Simulation summary

Formula  Space group  System  Theory  Remark  Result
EtOH adsorbed on bare TiN(111), ending in Ti  -  molecularly adsorbed at 1.08 per nm²  vdW-DF2  at best metastable, as a reacted form is lower in r2SCAN+rVV10  shortest bond from adsorbate O to surface Ti 2.37 Å
In dangling bond (backed by two As and one O) with added Cl near the interface of HfO2 on In-terminated InAs(001)  -  distance into InAs from interface 1: 0.2 Å (upper cation-terminated (001) face of InAs, HfO2 overlayer)  hybrid DFT (HSE06)  one site in one model; the passivant also bonds to other atoms  net spin moment (charge state 0) 0.00 μB; length of the Cl atom's shortest bond, to In (charge state 0) 2.556 Å; intrinsic atomic orbital (IAO) charge of the Cl atom (charge state 0) -0.30 e
2H-MoSe2 (P63/mmc) with 6.25% of the Se atoms replaced by As (2.0×10²¹ cm⁻³)  -  layered bulk, neutral dopants in a periodic supercell, undoped r2SCAN+rVV10 lattice parameters, without SOC  LAK on r2SCAN+rVV10 geometries  the same calculation in HSE06 missed its lab check  theoretical change in the band gap on doping (between the host-like band edges) -0.219 eV
TaAs  I41md  free-standing [100] nanowire (d = 0.8 nm), periodic Ta5As5 cell of 10 atoms, current parallel to the wire, at 300 K  PBEsol on rescaled r2SCAN geometries  not checked against measurements  ballistic conductance 2.04 G₀; ballistic conductance per cross-sectional area 0.316 ×10¹⁵ S/m²; ratio to the bulk's ballistic conductance per area 7.80; ratio to the bulk's conductivity (at the same constant relaxation time) 9.34
MgO  -  As_Mg center, +3 charge state, 1 × 10²⁰ defects per cm³, at 300 K within the relaxation time approximation, excluding scattering by free carriers  HSE06 (partly with r2SCAN force constants) + T-matrix and Boltzmann transport  the same calculation in r2SCAN missed its lab check on dopants that give free carriers; the defect's scattering is probably a little low  phonon frequency (below which 50% of the heat is carried) 5.5 THz; phonon mean free path (below which 50% of the heat is carried) 32 nm
hydroxylated (-111) surface of monoclinic ZrO2 with 4.5 bridging OH groups per nm²  -  Cl atom (in ClF; bonded to F, and to 2 O of the surface) of reacted ClF3 (split into ClF (on O) and 2 × F (on Zr)), adsorbate coverage of 0.75 per nm²  r2SCAN ΔSCF on r2SCAN+rVV10 geometries  its lab check passed, but had no case like this; other products may be lower; less sure, as electrons probably drifted into a level that the hole pulls down  core-level Cl 2p3/2 binding energy (from the vacuum level of the adsorbate-free surface, calibrated to one measured line) 207.89 eV
α-cristobalite SiO2(101) with 4.9 Q3 silanols (single Si-OH) per nm²  -  reaction O-Mo(NtBu)2(NMe2)* + H → O-Mo(NtBu)2* + HNMe2 (ligand's removal by a hydrogen atom; following O-H* + Mo(NtBu)2(NMe2)2 → O-Mo(NtBu)2(NMe2)* + HNMe2; the grafted Mo is bonded to one O of the surface), 1.63 nm² supercell  RPBE//r2SCAN+rVV10  not checked against measurements; the surface has already gained unpaired spins  activation barrier (from the adsorbed state) 0.16 eV
the asymmetric 51.7° grain boundary (6 -8 5)/(2 0 -1) (Σ25) in bcc Mo  -  -  DFT (r2SCAN)  not checked against measurements  grain boundary energy 2.03 J/m²
ZnTe  F-43m  Na_Zn at the ISF on the (111) plane, in the q = -1 charge state  DFT (r2SCAN)  not checked against measurements  segregation energy (on the site nearest the fault plane, negative if bound, from the side of the polar fault on which the guest's energy is lower) -0.047 eV
clean GaAs(110) surface  -  reaction P (adatom) + As (top layer) → P (top layer) + As (adatom) (an adatom's exchange into the top layer), 1.35 nm² supercell  r2SCAN+rVV10  not checked against measurements  reaction energy -0.05 eV
(Al + Ta)-doped rutile TiO2 (8-f.u. cell, Ti sites substituted with 1 Al and 1 Ta)  -  most stable configuration found, (001)-oriented film, -2% in-plane biaxial strain, Cm symmetry  r2SCAN+rVV10  not checked against measurements  strain energy relative to the stress-free cell 30.9 meV per formula unit; mean in-plane stress (positive if tensile) -8.3 GPa
monoclinic HfO2  P21/c  Ru on Hf's site, net spin 1 μB at charge -3 and 0 μB at charge -4, in a metastable form at charge -3  DD-r2SCAN  one charge is never the lowest (negative U); a lower electronic state was found; the host also self-traps holes; such values missed their lab check  vertical emission energy if radiative (hole capture at charge -4) 3.57 eV
Rh  -  substitutional vanadium complexed with a vacancy, in the lowest-energy configuration along its migration path  DFT (r2SCAN)  a rival form or path lies close; the same calculation in PBEsol missed its lab check  relaxation volume -5.8 Å³
Li2MgPb  Fm-3m  r2SCAN structure  DFT (r2SCAN)  -  ballistic conductance per area (across the (001) plane) 0.369 ×10¹⁵ S/m²; ballistic conductance per area (across the (110) plane) 0.392 ×10¹⁵ S/m²; ballistic conductance per area (across the (111) plane) 0.399 ×10¹⁵ S/m²
wurtzite ZnO (11-20) slab model (space group P63mc, 10 cation layers, no substrate)  -  29 Å² surface cell, 3 H2O added to each of the top and bottom faces  r2SCAN+rVV10  not checked against measurements; some molecules are loosely bound and turn easily; sensitive to the arrangement of H; the k-mesh can miss a band edge  ionisation energy (mean of both faces) 5.45 eV; electron affinity (mean of both faces) 3.87 eV; theoretical band gap (counting any surface states) 1.58 eV
atomic Co adsorbate on the CoSi2(111) surface with Si termination  -  -  rev-vdW-DF2  this method missed its lab check  formation energy (against Co(s)) -0.24 eV
[TeO2F4]²⁻ in aqueous solution  -  geometry: octahedral, multiplicity: 1  ωB97M-V/SMD//B3LYP-D4 with 12 explicit outer waters  -  total intrinsic atomic orbital charge on the outer waters -0.43 e
Si  -  Au_Si-O_i associate, charge +1, Cs symmetry, local vibrational mode: the 2nd highest of 2, mostly of atoms other than the defect's O  RPBE at r2SCAN's lattice  -  harmonic wavenumber (64-site cell, one k-point) 575 cm-1
TaBr2_ads → TaBr_ads + Br_ads on silicon-terminated TaSi2(10-12)  -  -  harmonic transition-state theory on optB88-vdW//rev-vdW-DF2  the same calculation in rev-vdW-DF2 missed its lab check on barriers  log10 of the forward rate constant in s⁻¹ (200 °C) 10.0; log10 of the forward rate constant in s⁻¹ (300 °C) 10.4; log10 of the forward rate constant in s⁻¹ (400 °C) 10.7; log10 of the backward rate constant in s⁻¹ (300 °C, per site at unit coverages) 10.0
BI(g) + e⁻ → B(g) + I⁻(g)  -  -  PBE0-D3(BJ)//ωB97X-D3(BJ)  not checked against measurements  thermochemical threshold energy at 0 K 0.51 eV
Ru(tmm)(CO)3 adsorbed on Ru(10-15)  -  tmm: trimethylenemethane  optB88-vdW//rev-vdW-DF2  the same calculation in rev-vdW-DF2 missed its lab check  adsorption energy (negative if bound) -4.58 eV; formation energy (against Ru(s), CH4(g), H2O(g) and H2(g)) 5.35 eV
overlayer of CO on Si-terminated MnP-type RhSi(011) (axes b < a < c)  -  supercell area of 1.58 nm²  r2SCAN+rVV10//rev-vdW-DF2  not checked against measurements  mean adsorption energy per adsorbate (negative if bound) (0.6 per nm²) -1.32 eV; mean adsorption energy per adsorbate (negative if bound) (2.5 per nm²) -1.32 eV; mean adsorption energy per adsorbate (negative if bound) (5.1 per nm²) -1.33 eV; mean adsorption energy per adsorbate (negative if bound) (10.1 per nm²) -1.04 eV; mean adsorption energy per adsorbate (negative if bound) (10.7 per nm²) -0.97 eV; mean adsorption energy per adsorbate (negative if bound) (11.4 per nm²) -0.90 eV
gas-phase reaction Hf(N(CH3)2)4 → Hf(N(CH3)2)3(CH3N) + CH3  -  -  r2SCAN-D4//PBE0-D3(BJ)  not checked against measurements  reaction enthalpy at 298 K 301.0 kJ/mol
ZrO2:Al (6.25 cat%) in the monoclinic P21/c phase with compensating V_O on 1.56% of sites  -  no applied stress, one SQS realization with cell contents Zr30Al2O63  r2SCAN+rVV10  -  mean Bader charge of Al 2.59 e; mean Bader charge of Zr 2.68 e; mean Bader charge of O -1.36 e
w-AlN  -  Bi-on-Al substitution, charge state +2, free-carrier scattering neglected, defect concentration 1 × 10²⁰ cm⁻³, T = 300 K, RTA  HSE06 (partly with r2SCAN force constants) + T-matrix and Boltzmann transport  the same calculation in r2SCAN missed its lab check on dopants that give free carriers; the defect's scattering is probably a little low; from a small supercell, whose images affect the defect strongly  phonon frequency (below which 50% of the heat is carried) 6.8 THz; phonon mean free path (below which 50% of the heat is carried) 49 nm
the gas-phase ion-pair formation e⁻ + BF2(NH2) → BF(NH2)⁺ + F⁻ + e⁻  -  -  ωB97M-V//ωB97X-D3(BJ)  not checked against measurements  thermochemical threshold energy at 0 K 11.05 eV
F⁻ production by DEA to gas-phase GaF2(NH2) with GaF(NH2) as the neutral fragment  -  -  ωB97M-V//ωB97X-D3(BJ)  not checked against measurements  thermochemical threshold energy at 0 K 2.05 eV
reaction NbO(OH)3(g) + e⁻ → NbO(OH)2(g) + OH⁻(g)  -  -  CCSD(T)//ωB97X-D3(BJ)  not checked against measurements  thermochemical threshold energy at 0 K 3.34 eV
amorphous InGa3Zn2O8 with an amorphous HfO2 overlayer  -  O atom (bonded to 1 Ga at 1.90 Å and 2 Hf at 2.01 to 2.05 Å; 0.7 Å into the amorphous HfO2 from the interface) in a stack  PBEsol ΔSCF on HSE06 geometries  atoms' shifts narrowly missed their lab check; one small model of the interface; includes this model's interface dipole  core-level O 1s binding-energy shift (relative to the mean line inside the amorphous InGa3Zn2O8) 0.10 eV; initial-state part of the O 1s shift (relative to the mean line inside the amorphous InGa3Zn2O8) -0.14 eV; final-state (screening) part of the O 1s shift (relative to the mean line inside the amorphous InGa3Zn2O8) 0.24 eV
amorphous In-Ga-Zn oxide (In:Ga:Zn = 4:1:1)  -  O atom (bonded to 2 In and 1 Ga; 3.84 Å from the defect) at interstitial H (charge -1; as H on metal; nearest metals Zn at 1.6 Å, In at 1.8 Å, In at 3.0 Å, Ga at 3.2 Å and In at 3.2 Å)  HSE06 on r2SCAN geometries  such values missed their lab check; a learned potential made the glass; usually not the lowest form at this charge  quadrupole coupling C_Q of ¹⁷O 3.65 MHz
Ga on Sn's site in free-standing monolayer SnS (puckered)  -  -  r2SCAN+rVV10  such values missed their lab check  transition level above valence band (+1/-1) 0.99 eV; transition level below conduction band (+1/-1) 0.88 eV; transition level relative to the vacuum level (+1/-1) -3.96 eV
InGaZnO4  P2/m  Sn_In-Zn_Ga associate, Ga and Zn ordered in rows, charge +1, spin 1/2, on the In site with 6 O at a mean 2.19 Å, about Cs symmetry, nucleus: Zn with 5 O at 1.96 to 2.19 Å, 2.07 Å from the atom with the most spin, mean of 2 alike  hybrid DFT (HSE06)  the isotropic part lacks core polarization  principal ⁶⁷Zn hyperfine value (smallest in size) -10.6 MHz; principal ⁶⁷Zn hyperfine value (middle in size) -11.2 MHz; principal ⁶⁷Zn hyperfine value (largest in size) -12.6 MHz